Calculated properties

| formula | symmetry | case | functional | remark | A_iso(⁴⁷Ti) [MHz] | titanium-47 axial hyperfine parameter b, defined by A∥ = a + 2b [MHz] | C_Q(⁴⁷Ti) [MHz] | spin-up minus spin-down electron count in the atom's Voronoi cell [electrons] |
|---|---|---|---|---|---|---|---|---|
| rutile TiO2 | #136 | Mg_{Ti} center, charge -1, spin 1/2, about Cs symmetry, nucleus: Ti with 6 O at 1.84 to 2.08 Å, 2.08 Å from the atom with the most spin | PBEsol on HSE06 geometries | this charge is never the stable one | 2.26 | -0.12 | -20.7 | -0.018 |